Within hybrid DFT (HSE06), GaAuHf (No. 189) is found to have a formation enthalpy of -0.46 eV/atom. Within DFT (PBEsol), LaNa$_{3}$Cl$_{6}$ (No. 146) is found to have a formation enthalpy of -2.06 eV/atom. ZnCd$_{2}$Se$_{2}$Te (No. 156) was studied in DFT (r2SCAN), where its formation enthalpy equals -0.70 eV/atom. ordered Ge$_{0.25}$Sn$_{0.75}$S$_{1.5}$Te$_{0.5}$ (No. 156) was studied in rev-vdW-DF2, where its formation enthalpy equals -0.32 eV/atom.